crystal, symmetry, system, theory, result
LaTi5Al4, P4/mmm, on the lattice of LaSc5Al4, PBEsol+DMFT, largest lasting moment of a d shell in the paramagnet 0.743 μB; largest instantaneous moment of a d shell 1.786 μB; mass enhancement of the quasiparticles 1.508
Al3FeMn2, P4/mmm, -, PBEsol+DMFT, largest lasting moment of a d shell in the paramagnet 2.130 μB; largest instantaneous moment of a d shell 2.670 μB
IrRuSrSe6, P312, -, PBEsol+DMFT, largest lasting moment of a d shell in the paramagnet 0.129 μB; largest instantaneous moment of a d shell 1.419 μB; mass enhancement of the quasiparticles 1.061
AlPtRuTi, I-4m2, -, PBEsol+DMFT, largest lasting moment of a d shell in the paramagnet 0.069 μB; largest instantaneous moment of a d shell 1.523 μB; mass enhancement of the quasiparticles 1.115
Ga2AlCo2Ir, I4mm, -, PBEsol+DMFT, largest lasting moment of a d shell in the paramagnet 0.237 μB; largest instantaneous moment of a d shell 1.360 μB; mass enhancement of the quasiparticles 1.496
HfMo3CN3, Amm2, -, PBEsol+DMFT, largest lasting moment of a d shell in the paramagnet 0.124 μB; largest instantaneous moment of a d shell 1.691 μB; mass enhancement of the quasiparticles 1.123
Ti3HfZr2O2, Imm2, -, PBEsol+DMFT, largest lasting moment of a d shell in the paramagnet 0.118 μB; largest instantaneous moment of a d shell 1.599 μB; mass enhancement of the quasiparticles 1.118
Ni4InSb, C2/m, -, PBEsol+DMFT, largest lasting moment of a d shell in the paramagnet 0.091 μB; largest instantaneous moment of a d shell 0.957 μB; mass enhancement of the quasiparticles 1.423